r2SCAN shifted to the HSE06 gap run on Sn2BaF11 (Cmmm, #65) finished: refractive index na at 589 nm = 1.37, refractive index at 589 nm for light polarized along b = 1.42, refractive index along the c axis at 589 nm = 1.38
r2SCAN+rVV10 run on Cs3Ca2CdCl9 (P-3m1) finished: atomic volume = 30.0 Å³ per atom
r2SCAN meta-GGA run on MgGa9Al2 (P6/mmm) finished: σ_abs/V for a small spherical nanoparticle in water at λ = 400–700 nm = 2.1 μm²/μm³, σ_abs/V for a small spherical nanoparticle in water at λ = 700–1350 nm = 0.49 μm²/μm³
r2SCAN meta-GGA run on GaZn8Cu6 (R-3, #148) finished: PDOS(EF) of copper 3d orbitals per eV per atom of Cu = 0.073, PDOS(EF) of zinc 3d orbitals per eV per atom of Zn = 0.008, PDOS(EF) of gallium 4s orbitals per eV per atom of Ga = 0.065, PDOS(EF) of gallium 4p orbitals per eV per atom of Ga = 0.52
r2SCAN shifted to the HSE06 gap run on SrCe2ZnN4 (Cmcm) finished: static index of refraction (electronic only) = 2.75, electronic part of the relative permittivity (εel) = 7.59, refractive index at 589 nm = 3.07, Δn(λ → ∞) = 0.051, birefringence Δn at 589 nm = 0.074, threshold energy for direct absorption of 1 per micrometer = 2.53 eV
r2SCAN meta-GGA run on Au6AgMg (P-6m2, #187) (remark: metallic, and in good metals electrons carry most of the heat) finished: bulk modulus divided by modulus of rigidity = 5.31, longitudinal wave speed cL = 3.25 km s⁻¹, shear wave velocity = 1.26 km s⁻¹, Debye sound velocity vD = 1.43 km s⁻¹, Debye temperature (ΘD) = 164 K, κ_min = 0.48 W/(m K)
r2SCAN meta-GGA run on KVO2(SeO4)·3H2O (P21, #4) finished: first-neighbor distance r(H–O) = 0.97 Å, first-neighbor distance r(V–O) = 1.61 Å, first-neighbor distance r(Se–O) = 1.62 Å, first-neighbor distance r(K–O) = 2.74 Å
HSE06 hybrid DFT run on SrNaPS4 (P21/m, #11) finished: computed minimum direct band gap = 3.49 eV, computed energy gap including spin-orbit interaction = 3.45 eV
r2SCAN meta-GGA run on Al3CoMg3Ge2 (P-62m, #189) finished: EFG Vzz (Ge) = 5.69 ×10²¹ V/m², germanium electric field gradient (EFG) asymmetry parameter = 0.00, absolute value of the nuclear quadrupole coupling constant of germanium = 27.0 MHz, highest-frequency Ge NQR line = 4.50 MHz
r2SCAN+rVV10 run on Zn2Sr3Sb4 (C2/m, #12) finished: L* = 71, CIELAB a* = -2, yellowness (b*) = -3, metric chroma C*ab = 4
r2SCAN meta-GGA run on Ni2GdB2C (I4/mmm, #139) finished: electronic density of states at the Fermi level N(EF) = 0.41 per eV per atom
r2SCAN meta-GGA run on AcLaCs2O4 (P2/m, #10) finished: first-neighbor distance r(La–O) = 2.48 Å, first-neighbor distance r(Ac–O) = 2.54 Å, first-neighbor distance r(Cs–O) = 3.14 Å
r2SCAN meta-GGA run on AlCuLa (P-62m, #189) finished: ε2^inter(0.5 eV) = 66, ε2^inter(0.75 eV) = 52, ε2^inter(1 eV) = 44, ε2^inter(1.25 eV) = 37, ε2^inter(1.5 eV) = 32, ε2^inter(2 eV) = 23
r2SCAN meta-GGA run on Ca2TaIr3 (P63/mmc) finished: reflectance at a wavelength of 450 nm = 46 %, reflectance at a wavelength of 550 nm = 55 %, reflectance at a wavelength of 633 nm = 56 %, reflectance at a wavelength of 650 nm = 55 %
r2SCAN+rVV10 run on C5H8N2O3 (P21, #4) finished: electron effective mass mn* (density of states) = 5.8 mₑ, electron effective density of states (Nc) at 300 K = 3.5e+20 cm⁻³, energy distance from the lowest conduction band to the next = 0.26 eV, effective mass of a hole (m*h) = 6.0 mₑ, mh* (DOS) = 5.9 mₑ, Nv at 300 K = 3.6e+20 cm⁻³
r2SCAN meta-GGA run on AlTaMn2 (P4/mmm, #123) finished: magnitude of the Mn spin magnetic moment with spin-orbit coupling = 3.02 μB, magnitude of the Ta spin magnetic moment with spin-orbit coupling = 0.76 μB, net spin moment with SOC = 4.70 μB per formula unit